Calculated properties

Crystal & System & Theory & Remark & Net Sc growth per cycle (100 °C) [atoms/nm²] & Net Sc growth per cycle (200 °C) [atoms/nm²] & Net Sc growth per cycle (300 °C) [atoms/nm²] & Net Sc growth per cycle (400 °C) [atoms/nm²] \\
\hline
thermal ALD of ScSi on Sc/Si-terminated ScSi(010) (axes c < a < b) from Sc(Me-amd)3, then SiH4 & doses: 10 Pa for 2 s then 100 Pa for 10 s, with 5 s purges, Me-amd: N,N'-dimethylacetamidinate & a mean-field microkinetic model on RPBE//rev-vdW-DF2 (worse than guessing on published processes) & this model missed its lab check; the model has no silicide that is richer in Si; the model has no sink for the precursor's carbon, so any that stays limits growth; no growth of ScSi; that may be false, as this functional puts deposition too far uphill & 0.00 & 0.00 & 0.00 & 0.00 \\